First-principles data

When Fe3MnZr2 (No. 194) is calculated with r²SCAN with spin-orbit coupling in second variation, the r2SCAN m_orb at the site with the largest local moment is -0.008 μB.